Calculated properties

Within HSEsol, Ca on Ga's site next to interstitial Li in beta-Ga2O3 (space group C2/m) (in its lowest form at each charge) (remark: the supercell may bias an open shell's anisotropy; not checked against measurements) is found to have a linear strain dependence of the formation energy under in-plane biaxial tension on (001), defect charge +1, Fermi level pinned at the valence band edge of -369 meV/% and a ∂E_form/∂ε for [100] uniaxial loading with free lateral relaxation, tensile strain positive, charge +1, Fermi energy at the VBM of -143 meV/%.
Within HSE06, the N_O-Zr_Si associate in alpha-quartz silicon(IV) oxide (in its lowest form at each charge) (remark: the pair may not be bound; the supercell may bias an open shell's anisotropy; not checked against measurements) is found to have a dE_f/dε for biaxial strain in the (001) plane, tension positive, q = 0 of -99 meV/%, a rate of change of the formation energy with uniaxial-stress tensile strain along [100], q = 0, lowest value over orientations of -82 meV/% and a dE_f/dε for uniaxial stress ∥ [100] (ε > 0 in tension, q = 0, max. over orientations) of 16 meV/%.
The N_O-Ti_Mg associate in B1 magnesium monoxide (in its lowest form at each charge) was studied in HSE06 (remark: the supercell may bias an open shell's anisotropy; not checked against measurements), where its minimum dE_f/dε over defect orientations for biaxial tensile strain in the (001) plane, q = -1, EF at the VBM equals -129 meV/%, its (dE_f/dε_∥)_max over orientations, (001) biaxial strain, tension positive, q = -1, EF = E_VBM equals -94 meV/%, its lowest slope of formation energy vs. tensile strain among defect orientations, uniaxial stress along [110], charge -1, Fermi level at the valence band maximum equals -62 meV/% and its max ∂E_form/∂ε for [110] uniaxial stress, tension positive, maximum taken over orientations, charge state q = -1, εF = VBM equals -45 meV/%.
The Zn_Sn-H_i associate in tetragonal rutile tin(IV) oxide (in its lowest form at each charge) was studied in HSEsol (remark: the supercell may bias an open shell's anisotropy; not checked against measurements), where its dE_f/dε for biaxial strain in the (001) plane, tension positive, q = 0 equals -86 meV/%, its rate of change of the formation energy with uniaxial-stress tensile strain along [100], q = 0, lowest value over orientations equals -21 meV/% and its dE_f/dε for uniaxial stress ∥ [100] (ε > 0 in tension, q = 0, max. over orientations) equals -13 meV/%.
The C_O-Sr_Hf associate in HfO2 (hafnium(IV) oxide) (space group Pca2_1) (in its lowest form at each charge) was studied in DD-r²SCAN (remark: the supercell may bias an open shell's anisotropy; not checked against measurements), where its linear strain dependence of the formation energy under in-plane biaxial tension on (001), defect charge -1, Fermi level pinned at the valence band edge equals -257 meV/% and its ∂E_form/∂ε for [100] uniaxial loading with free lateral relaxation, tensile strain positive, charge -1, Fermi energy at the VBM equals -84 meV/%.
The La_Al-Zn_Al associate in alpha-aluminum(III) oxide (in its lowest form at each charge) was studied in HSE06 (remark: the supercell may bias an open shell's anisotropy; not checked against measurements), where its dE_f/dε for biaxial strain in the (001) plane, tension positive, q = 0 equals -691 meV/%, its rate of change of the formation energy with uniaxial-stress tensile strain along [100], q = 0, lowest value over orientations equals -299 meV/% and its dE_f/dε for uniaxial stress ∥ [100] (ε > 0 in tension, q = 0, max. over orientations) equals -203 meV/%.
Within r²SCAN, F on O's site next to Ti on Hf's site in HfZrO4 (space group Pc) (an ordered alloy, in its lowest form at each charge) (remark: the supercell may bias an open shell's anisotropy; not checked against measurements) is found to have a linear strain dependence of the formation energy under in-plane biaxial tension on (001), defect charge -1, Fermi level pinned at the valence band edge of -5 meV/% and a ∂E_form/∂ε for [100] uniaxial loading with free lateral relaxation, tensile strain positive, charge -1, Fermi energy at the VBM of 24 meV/%.
The F_O-Sc_Zr associate in baddeleyite (zirconium(IV) oxide) (in its lowest form at each charge) was studied in DD-r²SCAN (remark: the supercell may bias an open shell's anisotropy; not checked against measurements), where its linear strain dependence of the formation energy under in-plane biaxial tension on (001), defect charge +1, Fermi level pinned at the valence band edge equals 10 meV/% and its ∂E_form/∂ε for [100] uniaxial loading with free lateral relaxation, tensile strain positive, charge +1, Fermi energy at the VBM equals 16 meV/%.
The B_Si-Hf_Si associate in β-trisilicon tetranitride (space group P6_3/m) (in its lowest form at each charge) was studied in r²SCAN (remark: the supercell may bias an open shell's anisotropy; not checked against measurements), where its dE_f/dε for biaxial strain in the (001) plane, tension positive, q = 0 equals -133 meV/%, its rate of change of the formation energy with uniaxial-stress tensile strain along [100], q = 0, lowest value over orientations equals -133 meV/% and its dE_f/dε for uniaxial stress ∥ [100] (ε > 0 in tension, q = 0, max. over orientations) equals 16 meV/%.
Within DD-r²SCAN, the Si_Hf-Va_Hf associate in zircon-type hafnium(IV) silicate (in its lowest form at each charge) (remark: the supercell may bias an open shell's anisotropy; not checked against measurements) is found to have a dE_f/dε for biaxial strain in the (001) plane, tension positive, q = 0 of 64 meV/%, a rate of change of the formation energy with uniaxial-stress tensile strain along [100], q = 0, lowest value over orientations of -21 meV/% and a dE_f/dε for uniaxial stress ∥ [100] (ε > 0 in tension, q = 0, max. over orientations) of 81 meV/%.
N on O's site next to a vacancy of Sc in cubic Sc2O3 (space group Ia-3) (in its lowest form at each charge) was studied in r²SCAN (remark: the supercell may bias an open shell's anisotropy; not checked against measurements), where its minimum dE_f/dε over defect orientations for biaxial tensile strain in the (001) plane, q = +1, EF at the VBM equals -35 meV/%, its (dE_f/dε_∥)_max over orientations, (001) biaxial strain, tension positive, q = +1, EF = E_VBM equals 36 meV/%, its lowest slope of formation energy vs. tensile strain among defect orientations, uniaxial stress along [110], charge +1, Fermi level at the valence band maximum equals -20 meV/% and its max ∂E_form/∂ε for [110] uniaxial stress, tension positive, maximum taken over orientations, charge state q = +1, εF = VBM equals 50 meV/%.
Al on Y's site next to Zr on Y's site in cubic Y2O3 (space group Ia-3) (in its lowest form at each charge) was studied in r²SCAN (remark: the supercell may bias an open shell's anisotropy; not checked against measurements), where its minimum dE_f/dε over defect orientations for biaxial tensile strain in the (001) plane, q = +2, EF at the VBM equals 144 meV/%, its (dE_f/dε_∥)_max over orientations, (001) biaxial strain, tension positive, q = +2, EF = E_VBM equals 185 meV/%, its lowest slope of formation energy vs. tensile strain among defect orientations, uniaxial stress along [110], charge +2, Fermi level at the valence band maximum equals 39 meV/% and its max ∂E_form/∂ε for [110] uniaxial stress, tension positive, maximum taken over orientations, charge state q = +2, εF = VBM equals 85 meV/%.